PBE+U run on Ba2VO4 (P2_1/c) finished: highest spin moment of any atom = 0.950 μ_B